Simulation summary

According to DFT-r2SCAN, ZrTa2Ir2Ga2 (No. 166) has a bare intraband plasma frequency ħω_p of 1.67 eV, a lowest bare plasma energy over all polarisations of 1.16 eV, a lowest plasmon energy of 16.19 eV, a solar absorptance of an opaque sample of 49 %, a visible light transmittance of a 10 nm film of 23 % and a hyperbolic window width of 0.00 eV.
According to DFT-r2SCAN, Ir3Au2In8 (No. 65) has a bare intraband plasma frequency ħω_p of 4.77 eV, a lowest bare plasma energy over all polarisations of 4.56 eV, a lowest plasmon energy of 12.26 eV, a negative of the ratio of the real to the imaginary part of the permittivity at 633 nm of 0.22, a solar absorptance of an opaque sample of 40 % and a visible light transmittance of a 10 nm film of 30 %.
According to DFT-r2SCAN, MgIr4Zn2Ge (No. 123) has a bare intraband plasma frequency ħω_p of 6.58 eV, a lowest bare plasma energy over all polarisations of 6.39 eV, a lowest plasmon energy of 20.04 eV, a solar absorptance of an opaque sample of 41 %, a visible light transmittance of a 10 nm film of 29 % and a hyperbolic window width of 0.00 eV.
According to r2SCAN+rVV10, Sb2Se (No. 12) has a bare intraband plasma frequency ħω_p of 5.77 eV, a lowest bare plasma energy over all polarisations of 3.97 eV, a lowest plasmon energy of 6.81 eV, a negative of the ratio of the real to the imaginary part of the permittivity at 633 nm of 0.17, a solar absorptance of an opaque sample of 35 % and a visible light transmittance of a 10 nm film of 21 %.
According to DFT-r2SCAN, Hf4C2BiP (P-6m2) has a bare intraband plasma frequency ħω_p of 3.92 eV, a lowest bare plasma energy over all polarisations of 1.64 eV, a lowest plasmon energy of 19.63 eV, a negative of the ratio of the real to the imaginary part of the permittivity at 633 nm of 0.17, a solar absorptance of an opaque sample of 42 % and a visible light transmittance of a 10 nm film of 29 %.
According to DFT-r2SCAN, SrAg3In9 (C2/m) has a bare intraband plasma frequency ħω_p of 5.70 eV, a lowest bare plasma energy over all polarisations of 4.85 eV, a lowest plasmon energy of 10.75 eV, a negative of the ratio of the real to the imaginary part of the permittivity at 633 nm of 1.1, a solar absorptance of an opaque sample of 19 % and a visible light transmittance of a 10 nm film of 15 %.
According to DFT-r2SCAN, SrRu2Sn2B (P4/mmm) has a bare intraband plasma frequency ħω_p of 3.13 eV, a lowest bare plasma energy over all polarisations of 2.92 eV, a lowest plasmon energy of 12.73 eV, a solar absorptance of an opaque sample of 54 %, a visible light transmittance of a 10 nm film of 32 % and a hyperbolic window width of 0.00 eV.
At the DFT-r2SCAN level, PdPtCu2 (No. 123) shows a bare intraband plasma frequency ħω_p of 6.65 eV, a negative of the ratio of the real to the imaginary part of the permittivity at 633 nm of 0.54, a solar absorptance of an opaque sample of 31 %, a visible light transmittance of a 10 nm film of 26 %, a hyperbolic window width of 0.00 eV and an absorptive part ε2 of the interband dielectric function averaged from 800 to 2500 nm of 31.
At the DFT-r2SCAN level, Y2Pd4Al5 (No. 69) shows a bare intraband plasma frequency ħω_p of 3.52 eV, a lowest bare plasma energy over all polarisations of 3.41 eV, a lowest plasmon energy of 14.24 eV, a negative of the ratio of the real to the imaginary part of the permittivity at 633 nm of 0.28, a solar absorptance of an opaque sample of 42 % and a visible light transmittance of a 10 nm film of 33 %.
According to DFT-r2SCAN, CaRuSb2 (No. 129) has a bare intraband plasma frequency ħω_p of 4.86 eV, a lowest bare plasma energy over all polarisations of 1.66 eV, a lowest plasmon energy of 15.84 eV, a negative of the ratio of the real to the imaginary part of the permittivity at 633 nm of 0.41, a solar absorptance of an opaque sample of 40 % and a visible light transmittance of a 10 nm film of 32 %.
According to DFT-r2SCAN, CaCoPt2Si2 (No. 65) has a bare intraband plasma frequency ħω_p of 5.88 eV, a lowest bare plasma energy over all polarisations of 3.63 eV, a lowest plasmon energy of 18.73 eV, a negative of the ratio of the real to the imaginary part of the permittivity at 633 nm of 0.29, a solar absorptance of an opaque sample of 41 % and a visible light transmittance of a 10 nm film of 36 %.
At the DFT-r2SCAN level, BaCu2Ga2Al (No. 63) shows a bare intraband plasma frequency ħω_p of 3.13 eV, a lowest bare plasma energy over all polarisations of 2.25 eV, a lowest plasmon energy of 11.99 eV, a negative of the ratio of the real to the imaginary part of the permittivity at 633 nm of 0.00, a solar absorptance of an opaque sample of 41 % and a visible light transmittance of a 10 nm film of 17 %.
At the DFT-r2SCAN level, Ag2InGa (R-3m) shows a bare intraband plasma frequency ħω_p of 9.06 eV, a lowest bare plasma energy over all polarisations of 7.61 eV, a lowest plasmon energy of 10.11 eV, a negative of the ratio of the real to the imaginary part of the permittivity at 633 nm of 1.6, a solar absorptance of an opaque sample of 16 % and a visible light transmittance of a 10 nm film of 24 %.
According to DFT-r2SCAN, AgAu4 (No. 87) has a bare intraband plasma frequency ħω_p of 8.16 eV, a lowest bare plasma energy over all polarisations of 8.05 eV, a negative of the ratio of the real to the imaginary part of the permittivity at 633 nm of 6.1, a solar absorptance of an opaque sample of 19 %, a visible light transmittance of a 10 nm film of 62 % and a hyperbolic window width of 0.00 eV.
According to r2SCAN+rVV10, La2MgN (No. 160) has a bare intraband plasma frequency ħω_p of 2.62 eV, a lowest bare plasma energy over all polarisations of 1.65 eV, a lowest plasmon energy of 11.66 eV, a negative of the ratio of the real to the imaginary part of the permittivity at 633 nm of 0.57, a solar absorptance of an opaque sample of 41 % and a visible light transmittance of a 10 nm film of 45 %.
According to DFT-r2SCAN, Zr6Zn5In (No. 71) has a bare intraband plasma frequency ħω_p of 2.50 eV, a lowest bare plasma energy over all polarisations of 2.09 eV, a lowest plasmon energy of 14.86 eV, a solar absorptance of an opaque sample of 45 %, a visible light transmittance of a 10 nm film of 19 % and a hyperbolic window width of 0.00 eV.
At the DFT-r2SCAN level, Y2Al3Si (No. 25) shows a bare intraband plasma frequency ħω_p of 3.62 eV, a lowest bare plasma energy over all polarisations of 3.02 eV, a lowest plasmon energy of 14.47 eV, a negative of the ratio of the real to the imaginary part of the permittivity at 633 nm of 0.02, a solar absorptance of an opaque sample of 46 % and a visible light transmittance of a 10 nm film of 22 %.
According to DFT-r2SCAN, Zr2SiSb3 (No. 115) has a bare intraband plasma frequency ħω_p of 3.41 eV, a lowest bare plasma energy over all polarisations of 1.75 eV, a lowest plasmon energy of 17.11 eV, a solar absorptance of an opaque sample of 48 %, a visible light transmittance of a 10 nm film of 14 % and a hyperbolic window width of 0.00 eV.
At the DFT-r2SCAN level, SrRh2Si (No. 194) shows a bare intraband plasma frequency ħω_p of 3.30 eV, a lowest bare plasma energy over all polarisations of 2.58 eV, a lowest plasmon energy of 11.84 eV, a negative of the ratio of the real to the imaginary part of the permittivity at 633 nm of 0.29, a solar absorptance of an opaque sample of 40 % and a visible light transmittance of a 10 nm film of 29 %.
At the DFT-r2SCAN level, CaCu3Ge (Cmcm) shows a bare intraband plasma frequency ħω_p of 4.18 eV, a lowest bare plasma energy over all polarisations of 3.93 eV, a lowest plasmon energy of 13.14 eV, a negative of the ratio of the real to the imaginary part of the permittivity at 633 nm of 0.75, a solar absorptance of an opaque sample of 32 % and a visible light transmittance of a 10 nm film of 33 %.
According to DFT-r2SCAN, YNi9Si3 (C2/m) has a bare intraband plasma frequency ħω_p of 3.09 eV, a lowest bare plasma energy over all polarisations of 2.85 eV, a lowest plasmon energy of 19.16 eV, a negative of the ratio of the real to the imaginary part of the permittivity at 633 nm of 0.37, a solar absorptance of an opaque sample of 36 % and a visible light transmittance of a 10 nm film of 24 %.
At the DFT-r2SCAN level, Li7In2 (No. 164) shows a bare intraband plasma frequency ħω_p of 5.58 eV, a lowest bare plasma energy over all polarisations of 5.04 eV, a lowest plasmon energy of 10.39 eV, a negative of the ratio of the real to the imaginary part of the permittivity at 633 nm of 2.5, a solar absorptance of an opaque sample of 27 % and a visible light transmittance of a 10 nm film of 65 %.
According to DFT-r2SCAN, SrNi2P4 (No. 139) has a bare intraband plasma frequency ħω_p of 3.43 eV, a lowest bare plasma energy over all polarisations of 3.16 eV, a lowest plasmon energy of 15.97 eV, a solar absorptance of an opaque sample of 56 %, a visible light transmittance of a 10 nm film of 35 % and a hyperbolic window width of 0.00 eV.
According to DFT-r2SCAN, SrMg2SnGe (I4mm) has a bare intraband plasma frequency ħω_p of 2.80 eV, a lowest plasmon energy of 12.34 eV, a solar absorptance of an opaque sample of 53 %, a visible light transmittance of a 10 nm film of 23 %, a hyperbolic window width of 0.00 eV and an absorptive part ε2 of the interband dielectric function averaged from 800 to 2500 nm of 11.
At the DFT-r2SCAN level, PdAg (C2/m) shows a bare intraband plasma frequency ħω_p of 5.58 eV, a lowest bare plasma energy over all polarisations of 5.03 eV, a negative of the ratio of the real to the imaginary part of the permittivity at 633 nm of 0.41, a solar absorptance of an opaque sample of 37 %, a visible light transmittance of a 10 nm film of 29 % and a hyperbolic window width of 0.00 eV.
According to DFT-r2SCAN, Co2FeAl (Fm-3m) has a bare intraband plasma frequency ħω_p of 5.73 eV, a lowest plasmon energy of 1.15 eV, a width of the transparency window above the plasmon of 0.00 eV, a solar absorptance of an opaque sample of 42 %, a visible light transmittance of a 10 nm film of 10 % and an absorptive part ε2 of the interband dielectric function averaged from 800 to 2500 nm of 3.6.
At the DFT-r2SCAN level, Nb10Si7 (No. 162) shows a bare intraband plasma frequency ħω_p of 2.77 eV, a lowest bare plasma energy over all polarisations of 2.72 eV, a lowest plasmon energy of 20.61 eV, a negative of the ratio of the real to the imaginary part of the permittivity at 633 nm of 0.03, a solar absorptance of an opaque sample of 42 % and a visible light transmittance of a 10 nm film of 24 %.
According to DFT-r2SCAN, La2Au6Ge3 (No. 189) has a bare intraband plasma frequency ħω_p of 3.41 eV, a lowest bare plasma energy over all polarisations of 2.83 eV, a lowest plasmon energy of 11.67 eV, a negative of the ratio of the real to the imaginary part of the permittivity at 633 nm of 0.14, a solar absorptance of an opaque sample of 42 % and a visible light transmittance of a 10 nm film of 30 %.
According to DFT-r2SCAN, Rh3GeB (No. 127) has a bare intraband plasma frequency ħω_p of 1.55 eV, a lowest bare plasma energy over all polarisations of 1.21 eV, a lowest plasmon energy of 16.16 eV, a solar absorptance of an opaque sample of 46 %, a visible light transmittance of a 10 nm film of 20 % and a hyperbolic window width of 0.00 eV.
At the DFT-r2SCAN level, U3Fe2Ge7 (Cmmm) shows a bare intraband plasma frequency ħω_p of 2.57 eV, a lowest bare plasma energy over all polarisations of 1.58 eV, a lowest plasmon energy of 16.60 eV, a solar absorptance of an opaque sample of 46 %, a visible light transmittance of a 10 nm film of 25 % and a hyperbolic window width of 0.00 eV.
According to DFT-r2SCAN, TiAlB4 (No. 71) has a bare intraband plasma frequency ħω_p of 5.30 eV, a lowest bare plasma energy over all polarisations of 3.90 eV, a solar absorptance of an opaque sample of 47 %, a visible light transmittance of a 10 nm film of 27 %, a hyperbolic window width of 0.00 eV and an absorptive part ε2 of the interband dielectric function averaged from 800 to 2500 nm of 16.
According to DFT-r2SCAN, Sr2Pd3GeSb4 (No. 115) has a bare intraband plasma frequency ħω_p of 3.66 eV, a lowest bare plasma energy over all polarisations of 1.69 eV, a lowest plasmon energy of 13.38 eV, a solar absorptance of an opaque sample of 45 %, a visible light transmittance of a 10 nm film of 34 % and a hyperbolic window width of 0.00 eV.